Computed values

Cs$_4$Mn$_3$V$_4$O$_{15}$ (R3) was studied in r2SCAN+U, where its enthalpy of formation equals -2.32 eV per atom. Within r2SCAN+rVV10, antimony sesquioxide (C2/m) is found to have an enthalpy of formation of -1.41 eV per atom. Experiment gives Sb4O6 (senarmontite, Fd-3m) a formation enthalpy of -344.3 kcal/mol (298 K). CrSiO2F2 (Cmcm) was studied in r2SCAN+rVV10, where its maximum on-site magnetic moment equals 3.05 Bohr magnetons, its J$_s$ equals 0.00 T and its min(E$_{non}$-FM) − E$_{FM}$ equals -53 meV per magnetic atom. dimanganese silicate olivine (double counting: following, kelvin: 600) was studied in PBEsol+DMFT at 600 K, where its magnetic-ion PDOS normalized to the total DOS at the poorer DMFT gap edge (0 when the gap is absent or determined by a wide band) equals 0.0 % and its site-averaged persistent magnetic moment μ_Mn in DMFT equals 4.9 Bohr magnetons. Within HSE06, Mg$_2$AsN$_3$ (Cmc2$_1$) is found to have a theoretical smallest direct band-gap energy E$_g$,dir of 4.29 eV, a density ρ of 3.85 g/cm3 and a ΔE vs. competing phases of -87 meV/atom. NbVSe$_4$ (P2/m) was studied in r2SCAN, where its maximum on-site magnetic moment equals 1.52 Bohr magnetons, its J$_s$ equals 0.00 T, its magnitude of the spin polarisation P at the Fermi energy equals 0.0 % and its min(E$_{non}$-FM) − E$_{FM}$ equals -5 meV per magnetic atom. cadmium hydroxide chloride (P6$_3$mc) was studied in r2SCAN+rVV10, where its net magnetic moment μ equals 0.00 μ_B/atom. Within r2SCAN, AgSnF$_8$ (C2) is found to have a net magnetic moment μ of 0.00 μ_B/atom. cubic rubidium hexaiodostannate(IV) was studied in HSE06, where its theoretical band-gap energy equals 0.68 eV. Gd2NHCl2 (Pccm) was studied in PBE, where its average volume per atom equals 18.1 A^3/atom. Within r2SCAN+rVV10, 1H-CaAlSi is found to have a density ρ of 2.38 g/cm3, a ΔE vs. competing phases of -3 meV/atom, a cohesive energy E$_c$ of 4.04 eV per atom and a total DOS at the Fermi energy of 0.32 per eV per atom. LuFe$_4$Si$_2$ (P4$_2$/mnm) was studied in r2SCAN, where its maximum on-site magnetic moment equals 2.53 Bohr magnetons, its J$_s$ equals 1.11 T, its magnitude of the spin polarisation P at the Fermi energy equals 21 % and its min(E$_{non}$-FM) − E$_{FM}$ equals 18 meV per magnetic atom. Li$_2$HfI$_6$ (P-31m) was studied in HSE06, where its theoretical band-gap energy equals 2.62 eV. Within r2SCAN+rVV10, KCoTeCl (P4/nmm) is found to have an average volume per atom of 29.5 A^3/atom. KNa2P (Fm-3m) was studied in r2SCAN, where its enthalpy of formation equals -0.41 eV per atom. Within r2SCAN, ZrCuAl (Imma) is found to have a bulk modulus of 127 GPa. Within r2SCAN, half-Heusler titanium cobalt antimonide is found to have a net magnetic moment μ of 0.00 μ_B/atom. NaHgBi (P4/nmm) was studied in r2SCAN, where its density ρ equals 8.18 g/cm3, its ΔE vs. competing phases equals 49 meV/atom, its cohesive energy E$_c$ equals 1.49 eV per atom and its total DOS at the Fermi energy equals 0.29 per eV per atom. Within r2SCAN, PdTl$_2$Pb$_5$ (I4/m) is found to have a density ρ of 11.15 g/cm3, a ΔE vs. competing phases of 37 meV/atom, a cohesive energy E$_c$ of 2.85 eV per atom and a total DOS at the Fermi energy of 0.45 per eV per atom. Cs2CuF5 (I4/mmm) was studied in PBE, where its net magnetic moment μ equals 0.12 μ_B/atom. CoNiPt$_2$ (P4/mmm) was studied in r2SCAN+rVV10, where its enthalpy of formation equals -0.14 eV per atom. Li3EuCu5 (R32) was studied in r2SCAN, where its average volume per atom equals 15.5 A^3/atom. Tl$_2$CoF$_4$ (I4/mmm) was studied in r2SCAN, where its average volume per atom equals 16.8 A^3/atom. Ce2Ir6B3 (Pmm2) was studied in PBE, where its theoretical band-gap energy equals 0.00 eV.